Simulation summary

We ran r2SCAN+rVV10 on a surface N atom (bonded to Si, and to S of the adsorbate; 1.1 Å above the adsorbate-free surface's top heavy atom; one of 2 alike) beside reacted SF6 (split into F2S (on N) and 4 × F (on Si)) on bare β-Si3N4(0001) (coverage 0.67 per nm²) (remark: the surface is metastable, as it has a lower form; other products may be lower) and found that its N–Si bond length is 1.71 Å and its N–S(ads) bond length is 1.47 Å.